Calculated properties

Within LAK on r2SCAN geometries, a Ga atom (bonded to 4 O; 3.98 Å from the defect) at an O vacancy holding one H (charge -1; as H on metal; the missing O was bonded to 1 In and 2 Ga; nearest metals Ga at 1.6 Å, In at 1.7 Å, Ga at 2.2 Å, Ga at 3.3 Å and In at 3.4 Å) in amorphous In-Ga mixed oxide with a molar In-to-Ga ratio of 1:5 (remark: such values missed their lab check; a learned potential made the glass; metals trap two of the electrons, and in HSE06 such forms are almost never as stable as charge +1; includes a lasting rearrangement of the glass) is found to have a C_Q(⁷¹Ga) of -16.3 MHz.